Calculated properties

Formula & Case & Method & Remark & Result \\
\hline
aq. H₂O₂ oxidation of InCl₂(H₂O)-AsH₂ (In-As bond, InAs cluster model) & 3 further explicit waters, etchant at 1 mol/L, an alternative to the lowest path found, multistep oxidation & ωB97M-V/SMD//B3LYP-D4 & this method missed its lab check; rough, as a constrained structure stands in for a saddle; probably too high, as this functional overestimates saddles with a long O-O bond; the metal has fewer neighbors than in many solids, so may react far more easily than its film; the metal may hold too few waters; ωB97M-V's barriers on metals are below measured ones & ΔG‡ at 25 °C (maximum rise in G from the reactants or any prior minimum) 126.4 kJ/mol \\
wet-etch step in which aqueous OH⁻ breaks the Si-N bond of the SiCN cluster model Si(OH)₃-N(CH₃)₂ & 3 further explicit waters, etchant at 1 mol/L, associative path & r2SCAN-D4/SMD//B3LYP-D4 & this method missed its lab check; ωB97M-V's Si-N barriers are far below those from measured etch rates & ΔG‡ at 25 °C (maximum rise in G from the reactants or any prior minimum) 46.5 kJ/mol; lg(k/s⁻¹) per bond from Eyring theory at 25 °C and c(etchant) = 1 mol/L 4.6 \\
aqueous oxidation of the Ge-Si bond of GeH2(SiH3)-SiH3 (a cluster model of SiGe) by peracetic acid with HF & 3 further explicit waters, etchant at 1 mol/L, its parts already together, one-step oxidation & r2SCAN-D4/SMD//B3LYP-D4 & this method missed its lab check; ωB97M-V's barriers for Ge and SiGe are far above those from measured etch rates & ΔG‡ at 25 °C (maximum rise in G from the reactants or any prior minimum) 71.1 kJ/mol; common logarithm of the transition-state theory (TST) rate per bond per second with 1 molar pre-associated etchant at 25 °C 0.3 \\
Ge wet-etch step modeled by Ge-Ge cleavage of the Ge(GeH₃)(OH)₂-GeH₃ cluster with HF in water & 3 further explicit waters, etchant at 1 mol/L, an alternative to the lowest path found, direct path with no adduct & r2SCAN-D4/SMD//B3LYP-D4 & this method missed its lab check; ωB97M-V's barriers for Ge and SiGe are far above those from measured etch rates & ΔG‡ at 25 °C (maximum rise in G from the reactants or any prior minimum) 127.8 kJ/mol \\
Ge-Ge bond oxidation by aqueous H₂O₂ in wet etching of germanium (modeled as a Ge(GeH₃)₂F-GeH₃ cluster) & 3 further explicit waters, etchant at 1 mol/L, multistep oxidation & r2SCAN-D4/SMD//B3LYP-D4 & this method missed its lab check; ωB97M-V's barriers for Ge and SiGe are far above those from measured etch rates & ΔG‡ at 25 °C (maximum rise in G from the reactants or any prior minimum) 88.5 kJ/mol; lg(k/s⁻¹) per bond from Eyring theory at 25 °C and c(etchant) = 1 mol/L -2.7 \\
the aqueous cleavage of the P-O bond of PO(OH)2-OPO(OH)2 (a cluster model of phosphosilicate glass) by water & 3 further explicit waters, in pure water, direct path with no adduct & ωB97M-V/SMD//B3LYP-D4 & this method missed its lab check & ΔG‡ at 25 °C (maximum rise in G from the reactants or any prior minimum) 103.3 kJ/mol; log10 of the reaction rate per bond in 1/s from the Eyring equation for pure water at 25 °C -5.3 \\
the aqueous cleavage of the Si-Cl bond of SiCl2(OH)-Cl by OH⁻ & 3 further explicit waters, etchant at 1 mol/L, an alternative to the lowest path found, direct path with no adduct & r2SCAN-D4/SMD//B3LYP-D4 & this method missed its lab check & ΔG‡ at 25 °C (maximum rise in G from the reactants or any prior minimum) 67.4 kJ/mol \\
aqueous-phase F⁻-induced B–O cleavage of the borosilicate glass model B(OH)F–OSi(OH)₃ & 3 further explicit waters, etchant at 1 mol/L, an alternative to the lowest path found, associative path & PBE0-D3(BJ)/SMD//B3LYP-D4 & this method missed its lab check & ΔG‡ at 25 °C (maximum rise in G from the reactants or any prior minimum) 93.3 kJ/mol \\
cleavage of the Si–O bond by H₂SO₄ in water for the Si(OSiH₃)₂(OH)-OSiH₃ cluster model of SiO₂ & 3 further explicit waters, etchant at 1 mol/L, its parts already together, associative path & r2SCAN-D4/SMD//B3LYP-D4 & this method missed its lab check & ΔG‡ at 25 °C (maximum rise in G from the reactants or any prior minimum) 70.1 kJ/mol; common logarithm of the transition-state theory (TST) rate per bond per second with 1 molar pre-associated etchant at 25 °C 0.5 \\
Si-N cleavage reaction in silicon nitride wet etching by aqueous HF₂⁻ (model cluster Si(OH)₃-NHSiH₃) & 3 further explicit waters, etchant at 1 mol/L, an alternative to the lowest path found, associative path & ωB97M-V/C-PCM//B3LYP-D4 & this method missed its lab check; ωB97M-V's Si-N barriers are far below those from measured etch rates & ΔG‡ at 25 °C (maximum rise in G from the reactants or any prior minimum) 67.0 kJ/mol \\
aqueous cleavage of the Si-N bond of Si(NH2)-NH at a corner of the cage Si4(NH)6, whose other corners bear H (a cluster model of silicon nitride) by acid hydrolysis with H3O⁺ & 3 further explicit waters, etchant at 1 mol/L, an alternative to the lowest path found, direct path with no adduct & ωB97M-V/C-PCM//B3LYP-D4 & this method missed its lab check; ωB97M-V's Si-N barriers are far below those from measured etch rates & ΔG‡ at 25 °C (maximum rise in G from the reactants or any prior minimum) 13.1 kJ/mol \\
Si–O bond-breaking reaction of water with SiF₃-OSiH₃ (a cluster mimicking SiO₂) promoted by aqueous ethane-1,2-diamine & 3 further explicit waters, etchant at 1 mol/L, an alternative to the lowest path found, associative path & r2SCAN-D4/SMD//B3LYP-D4 & this method missed its lab check; rough, as a constrained structure stands in for a saddle & ΔG‡ at 25 °C (maximum rise in G from the reactants or any prior minimum) 43.6 kJ/mol \\
wet-etch step in which aqueous NH₂O⁻ breaks the Si-O bond of the SiO₂ cluster model Si(OH)₂F-OSiH₃ & 3 further explicit waters, etchant at 1 mol/L, associative path & DLPNO-CCSD(T)/CBS//B3LYP-D4 plus ωB97M-V/SMD solvation & this method missed its lab check & ΔG‡ at 25 °C (maximum rise in G from the reactants or any prior minimum) 67.3 kJ/mol; lg(k/s⁻¹) per bond from Eyring theory at 25 °C and c(etchant) = 1 mol/L 1.0 \\
wet-etch step in which aqueous OH⁻ breaks the Ga-P bond of the GaP cluster model Ga(OH)₂(H₂O)-PH₂ & 1 further explicit water, etchant at 1 mol/L, an alternative to the lowest path found, hydrolysis & DLPNO-CCSD(T)/CBS//B3LYP-D4 plus ωB97M-V/SMD solvation & this method missed its lab check; the metal has fewer neighbors than in many solids, so may react far more easily than its film; the metal may hold too few waters; with so few waters the separated reactants lie too high, so the etchant seems too reactive; ωB97M-V's barriers on metals are below measured ones & ΔG‡ at 25 °C (maximum rise in G from the reactants or any prior minimum) 115.6 kJ/mol \\
wet-etch reaction in which aqueous F⁻ breaks the Ge-H bond of a GeH(SiH₃)(OH)-H cluster modeling SiGe & 3 further explicit waters, etchant at 1 mol/L, associative path & DLPNO-CCSD(T)/CBS//B3LYP-D4 plus ωB97M-V/SMD solvation & this method missed its lab check; rough, as its top isn't a saddle; ωB97M-V's barriers for Ge and SiGe are far above those from measured etch rates & ΔG‡ at 25 °C (maximum rise in G from the reactants or any prior minimum) 165.1 kJ/mol; lg(k/s⁻¹) per bond from Eyring theory at 25 °C and c(etchant) = 1 mol/L -16.1 \\
aqueous Si-N acid hydrolysis of SiF₃-NH₂ (SiN cluster model) with H₃O⁺ & 3 further explicit waters, etchant at 1 mol/L, associative path & LC-ωPBE-D3(BJ)/SMD//B3LYP-D4 & this method missed its lab check; probably too high, as the hydronium must stay beside the bond; ωB97M-V's Si-N barriers are far below those from measured etch rates & free energy of activation ΔG_act (25 °C, max. rise from reactants or any prior minimum, even off-path) 66.2 kJ/mol; lg(k/s⁻¹) per bond from Eyring theory at 25 °C and c(etchant) = 1 mol/L 1.2 \\